| compound | space group | theory | magnetization M [μ_B/atom] |
|---|---|---|---|
| Ti3Pd2PtIn3 | P-62m | HISS | 0.39 |